Within DFT (r2SCAN), N diffusing interstitially in Ni2Al3 in P-3m1 (remark: not checked against measurements; the lowest interstitial has a host atom off its site, which may take a high barrier to reach; in the undisturbed crystal it would dissolve less, bind to vacancies more strongly and perhaps move faster; the barrier within one plane is at rougher settings; one hop wasn't confirmed by a DFT saddle, so a barrier may be higher; reaching this path from the most stable site may cost more) is found to have a migration barrier for diffusion within the (001) plane (without zero-point energy) of 0.71 eV and a migration barrier for diffusion within the (001) plane (with zero-point energy) of 0.68 eV.